DFT results

rutile (TiO2), Mo_Ti center, charge 0, spin 1, about C2h symmetry, nucleus: Ti with 6 O at 1.93 to 2.00 Å, 3.59 Å from the atom with the most spin, mean of 2 alike | HSE (remark: hardly checked against measurements for such a metal) | ⁴⁷Ti isotropic hyperfine coupling constant -1.90 MHz | axial component of the ⁴⁷Ti hyperfine tensor, (A∥ − a_iso)/2 -0.30 MHz
tetragonal SrTiO3, F_O-Mg_Ti complex, charge 0, spin 1/2, on the O site with 4 Sr and 2 Ti at a mean 2.49 Å, about C1 symmetry, nucleus: Ti with 6 O at 1.85 to 2.09 Å, 2.02 Å from the atom with the most spin | DD-PBE0 on HSE06 geometries (remark: this charge is never the stable one; some of the distortion may be the host's own) | ⁴⁷Ti isotropic hyperfine coupling constant 3.46 MHz | axial component of the ⁴⁷Ti hyperfine tensor, (A∥ − a_iso)/2 -0.25 MHz | ⁴⁷Ti QCC 16.0 MHz | spin density integrated over the atom's Voronoi cell -0.031 electrons